Simulation summary

formula  case  functional  remark  change in work function on coating [eV]
clean Cu(111) single-crystal surface  ordered monolayer of the phosphonic acid C12H27O3P (R-PO(OH)2 → RPO3* + H2, R = dodecyl), 5.21 molecules per nm², 2 per cell  BEEF-vdW on rev-vdW-DF2 geometries  this kind of calculation missed its lab check; such changes were mostly too negative; includes a rearrangement of the surface; without spin, though the layer may be magnetic  -0.38